Simulation summary

1. CuNiRhZn (space group F-43m, cubic), (110) facet, film thickness 4.1 Å: DFT-LDA (remark: doubtful: it includes the strain energy of another functional's geometry) surface formation energy 2.03 J m-2
2. ZnIn8 (space group I4/mmm), (100) surface, 9.9 Å film: DFT-LDA (remark: doubtful: it includes the strain energy of another functional's geometry) surface formation energy 0.57 J m-2
3. Ge2Rh4Y (space group P42/mnm, tetragonal), (001) facet, film thickness 3.8 Å: HSE06 hybrid DFT (remark: doubtful: it includes the strain energy of another functional's geometry) surface formation energy 1.86 J m-2
4. Au2BiMg (space group P4/mmm, tetragonal), (110) facet, film thickness 9.7 Å: PBEsol+D3 (remark: doubtful: it includes the strain energy of another functional's geometry) surface formation energy 1.28 J m-2
5. Fe4Ni7Pd (space group P-1, triclinic), (001) facet, film thickness 18.4 Å: EAM (force field) surface formation energy 1.55 J m-2
6. Cu2Mg4Y (space group R-3m, rhombohedral), (10-11) facet, film thickness 12.2 Å: DFT-LDA (remark: doubtful: it includes the strain energy of another functional's geometry) surface formation energy 1.03 J m-2
7. MoNbTaW (space group F-43m, cubic), (110) facet, film thickness 6.8 Å: PET-MAD-S 1.6 (machine-learned potential) surface formation energy 2.84 J m-2
8. YIrGe (space group Pnma), (010) surface, 4.3 Å film: rev-vdW-DF2 (remark: doubtful: it includes the strain energy of another functional's geometry) surface formation energy 1.54 J m-2